Q: What does r²SCAN give for melt-quenched amorphous Se$_{51}$Sb$_{24}$As$_{17}$Te$_8$ (remark: a learned potential made the glass)?
A: The static dielectric constant is 19.190.

Q: What does r²SCAN give for melt-quenched amorphous Se$_{44}$Te$_{38}$As$_{18}$?
A: The static dielectric constant is 16.438.

Task: estimate the r²SCAN result for melt-quenched amorphous Se$_{74}$Te$_{14}$Ga$_{12}$.
Answer: static dielectric constant 13.650